DFT results

gaseous P(SiMe3)Cl2, name: dichloro(trimethylsilyl)phosphine by ωB97M-V//ωB97X-D3(BJ) => P 3p share of the extra electron's orbital in the relaxed anion 66 %, Cl 3p share of the extra electron's orbital in the relaxed anion 26 %, root-mean-square radius of the extra electron's orbital in the relaxed anion 1.9 Å